monoclinic SSb4Se2Te3 (Cm), under biaxial strain of -2% in the (001) plane by PET-OMAD-S+D3(BJ) (machine-learned potential) -> total energy per atom referenced to zero strain 3.432 meV atom⁻¹, avg. in-plane stress (+ = tension) -1.036 GPa
orthorhombic CdHgTe2 (Pmc21), +1.2% uniaxial strain parallel to [100] by AM05 -> total energy per atom referenced to zero strain 0.581 meV atom⁻¹, stress along the uniaxial loading direction (positive for tension) 0.458 GPa
triclinic Ge5Si5Sn2 (P1), shear strain of +1.5% between the [010] and [001] directions by DFT (r2SCAN) -> total energy per atom referenced to zero strain 0.708 meV atom⁻¹, shear stress 0.617 GPa
orthorhombic B3N2P (Imm2), -0.8% uniaxial strain parallel to [100] by GFN1-xTB (tight binding) -> total energy per atom referenced to zero strain 0.857 meV atom⁻¹, stress along the uniaxial loading direction (positive for tension) -4.444 GPa
monoclinic BiSb3SeTe5 (Cm), under biaxial strain of +1.6% in the (010) plane by PBE+D3(BJ) -> total energy per atom referenced to zero strain 3.567 meV atom⁻¹, avg. in-plane stress (+ = tension) 1.103 GPa
half-Heusler LiMgP (F-43m), +1% uniaxial strain parallel to [110] by PET-OMat-S (machine-learned potential) -> total energy per atom referenced to zero strain 0.556 meV atom⁻¹, stress along the uniaxial loading direction (positive for tension) 0.984 GPa
beta-sodium disulfide, -0.5% uniaxial strain parallel to [0001] by PBE+D4 -> total energy per atom referenced to zero strain 0.086 meV atom⁻¹, stress along the uniaxial loading direction (positive for tension) -0.230 GPa
trigonal Ga7InSe8 (P3m1), shear strain of +1.2% between the [1-100] and [0001] directions by PET-OMAD-S+D3(BJ) (machine-learned potential) -> total energy per atom referenced to zero strain 0.156 meV atom⁻¹, shear stress 0.174 GPa
trigonal S7SeSn4 (P3m1), (0001) biaxial strain, ε∥ = +2.4%, ε⊥ = 0 by PBE+D3(BJ) -> total energy per atom referenced to zero strain 11.80 meV atom⁻¹, avg. in-plane stress (+ = tension) 3.336 GPa
orthorhombic zirconium titanate (ZrTiO4) (Cmmm), under biaxial strain of -0.8% in the (100) plane by PET-MAD-S 1.6 (machine-learned potential) -> total energy per atom referenced to zero strain 2.511 meV atom⁻¹, avg. in-plane stress (+ = tension) -4.366 GPa
monoclinic AlGaO3 (Cm), (001) biaxial strain, ε∥ = +1.6%, ε⊥ = 0 by PET-MAD-S 1.6 (machine-learned potential) -> total energy per atom referenced to zero strain 6.880 meV atom⁻¹, avg. in-plane stress (+ = tension) 6.675 GPa
gray selenium, -2.25% uniaxial strain parallel to [11-20] by PBEsol+D3(BJ) (remark: doubtful: it relaxed to a cell whose proportions differ from the given one's by over 8%) -> total energy per atom referenced to zero strain 1.824 meV atom⁻¹, stress along the uniaxial loading direction (positive for tension) -1.004 GPa
trigonal Al3Ga5N8 (P3m1), -1% uniaxial strain parallel to [1-100] by PET-MAD-S 1.6 (machine-learned potential) -> total energy per atom referenced to zero strain 1.001 meV atom⁻¹, stress along the uniaxial loading direction (positive for tension) -2.993 GPa
SnSi3Ge4 (Amm2), -1.2% biaxial strain in the (001) plane by DFT (r2SCAN) -> total energy per atom referenced to zero strain 3.224 meV atom⁻¹, avg. in-plane stress (+ = tension) -1.787 GPa
trigonal MoS3Se5W3 (P3m1), under biaxial strain of -2.4% in the (0001) plane by PBE+D3(BJ) -> total energy per atom referenced to zero strain 18.62 meV atom⁻¹, avg. in-plane stress (+ = tension) -6.725 GPa
In3Al3PAs5 (P3m1), -3% biaxial strain in the (0001) plane by PET-OMAD-S (machine-learned potential) -> total energy per atom referenced to zero strain 18.76 meV atom⁻¹, avg. in-plane stress (+ = tension) -4.157 GPa